DFT results

r²SCANh run on gadolinium orthogallate (R3c) (remark: doubtful: the cell and its end members may not have kept one structure) finished: energy of mixing ΔE_mix (reference states: Ga₂O₃ and Gd₂O₃, both in space group R-3c) = -34.72 meV/atom